AlTi4N2S (P-6m2) | r²SCAN | Ti–N nearest-neighbor distance: 2.08 Å | Ti–S nearest-neighbor distance: 2.46 Å | Al–Ti nearest-neighbor distance: 2.85 Å
Sn₄Zn₂Au (R3̄m) | r²SCAN | Au–Zn nearest-neighbor distance: 2.63 Å | Zn–Sn nearest-neighbor distance: 2.85 Å | Au–Sn nearest-neighbor distance: 2.87 Å
Au₅Pd₅Mg₂ (C2/m) | r²SCAN | Mg–Pd nearest-neighbor distance: 2.79 Å | Pd–Au nearest-neighbor distance: 2.79 Å
ordered Zr₀.₅Ti₀.₅Si (Pmn2₁) | r²SCAN | nearest-neighbour Si–Si distance: 2.43 Å | Ti–Si nearest-neighbor distance: 2.58 Å | Zr–Si nearest-neighbor distance: 2.70 Å
Pb₂Mg₄Cs (R3̄m) | r²SCAN | Mg–Pb nearest-neighbor distance: 2.98 Å | Cs–Pb nearest-neighbor distance: 4.04 Å
AgHIBr (R3m) | r2SCAN+rVV10 | H–Br nearest-neighbor distance: 1.49 Å | H–I nearest-neighbor distance: 2.32 Å | Ag–I nearest-neighbor distance: 2.83 Å
NdLaH₂I₄ (P6̄m2) | r2SCAN+rVV10 | La–H nearest-neighbor distance: 2.40 Å | Nd–H nearest-neighbor distance: 2.40 Å | Nd–I nearest-neighbor distance: 3.22 Å | La–I nearest-neighbor distance: 3.26 Å
Pd3InSn2 (P21/m) | r²SCAN | Pd–Sn nearest-neighbor distance: 2.63 Å | nearest-neighbour Pd–Pd distance: 2.75 Å | Pd–In nearest-neighbor distance: 2.79 Å
rhombohedral Ca3SiO5 (R3m) | r²SCAN | Si–O nearest-neighbor distance: 1.61 Å | Ca–O nearest-neighbor distance: 2.30 Å
Al₂Au₂Y (P4/nmm) | r²SCAN | Au–Al nearest-neighbor distance: 2.46 Å | Y–Al nearest-neighbor distance: 3.29 Å
Ba₃P₃I₂ (Pnma) | r2SCAN+rVV10 | nearest-neighbour P–P distance: 2.14 Å | Ba–P nearest-neighbor distance: 3.14 Å | Ba–I nearest-neighbor distance: 3.47 Å
Sc3MnC3 (Cmcm) | r²SCAN | Mn–C nearest-neighbor distance: 1.80 Å | Sc–C nearest-neighbor distance: 2.22 Å
Ti8CrBi2 (Immm) | r²SCAN | Ti–Cr nearest-neighbor distance: 2.30 Å | nearest-neighbour Ti–Ti distance: 2.72 Å | Ti–Bi nearest-neighbor distance: 2.97 Å
cubic perovskite cesium germanium bromide | r2SCAN+rVV10 | Ge–Br nearest-neighbor distance: 2.75 Å | Cs–Br nearest-neighbor distance: 3.88 Å
AgPd₆Nb (P4/mmm) | r²SCAN | Nb–Pd nearest-neighbor distance: 2.74 Å | nearest-neighbour Pd–Pd distance: 2.74 Å | Pd–Ag nearest-neighbor distance: 2.79 Å
PtCoLa₂ (Amm2) | r²SCAN | Co–Pt nearest-neighbor distance: 2.84 Å | La–Co nearest-neighbor distance: 2.97 Å